r2SCAN run on TiAl [P4/mmm, no. 123], V_Al–Ar complex, Ar coordinated by 4 Ti and 4 Al (remark: not checked against measurements; run without spin, though r2SCAN would give the crystal moments) finished: binding energy of interstitial argon to the vacancy excluding ZPE (positive for attraction) = 4.64 eV, E_b of interstitial Ar to the vacancy (with ZPE, E_b > 0 for attraction) = 4.66 eV
PBEsol on rescaled r2SCAN geometries run on IrAl [Pm-3m, no. 221], V_Al–Ar complex, Ar coordinated by 8 Ir and 6 Al (remark: not checked against measurements; the real crystal is probably full of vacancies, unlike this ideal one; the small cell strains the interstitial, raising its energy) finished: binding energy of interstitial argon to the vacancy excluding ZPE (positive for attraction) = 7.36 eV, Ar–vacancy binding energy (relative to interstitial Ar, positive for attraction, with r2SCAN ZPE correction) = 7.37 eV
r2SCAN run on Ti5Si3 [P63/mcm], Ar trapped at a vacancy of Ti, the lowest of the inequivalent Ti sites, Ar next to 5 Ti and 3 Si (remark: not checked against measurements; includes the vacancy's move to another kind of site) finished: binding energy of interstitial argon to the vacancy excluding ZPE (positive for attraction) = 0.89 eV, E_b of interstitial Ar to the vacancy (with ZPE, E_b > 0 for attraction) = 0.90 eV
RPBE on rescaled r2SCAN geometries run on RhSi [Pnma, no. 62], V_Si–Ar complex, Ar coordinated by 6 Rh and 4 Si (remark: not checked against measurements; the small cell strains the interstitial, raising its energy) finished: binding energy of interstitial argon to the vacancy excluding ZPE (positive for attraction) = 4.32 eV, Ar–vacancy binding energy (relative to interstitial Ar, positive for attraction, with r2SCAN ZPE correction) = 4.33 eV